Computed values

At the DFT (PBE) level, a two-dimensional (2D) nanosheet of SnGe3N2Br2 shows an energy of mixing from Sn2NBr and Ge2NBr as such sheets of 13.53 meV/atom.
According to HSEsol, a two-dimensional (2D) nanosheet of Sn3GeN2Br2 (remark: doubtful: it includes the strain energy of another functional's geometry) has an energy of mixing from Sn2NBr and Ge2NBr as such sheets of 6.856 meV/atom.